Simulation summary

Formula  Space group  Functional  Result
HfTaV₄  F4̄3m  r2SCAN  shear elastic modulus 16 GPa; elastic modulus 48 GPa
Na₂AuBi₂  C2/m  r2SCAN  magnetization M 0.00 μB per atom
RbMnO₄  P2₁/c  r2SCAN+rVV10  heat of formation -1.58 eV/atom
Ti₄MoN₄  I4/m  r2SCAN  magnetization M 0.00 μB per atom